Computed values

aluminum nitride (AlN), As-on-Al substitution, charge -1, spin 1/2, about Cs symmetry, nucleus: As with 2 N at 1.95 Å, part of the defect and with the most spin by PBEsol on HSE06 geometries (remark: this charge is never the stable one) => CQ(⁷⁵As) -162 MHz, integrated spin magnetization in the atom's Voronoi volume 0.430 electrons
low quartz (SiO2), As-B pair (As_Si–B_Si), charge -1, spin 1/2, about C1 symmetry, nucleus: As with 4 O at 1.75 to 1.89 Å, part of the defect and with the most spin by r²SCAN on HSE06 geometries (remark: this charge is never the stable one) => CQ(⁷⁵As) 76.6 MHz, integrated spin magnetization in the atom's Voronoi volume 0.359 electrons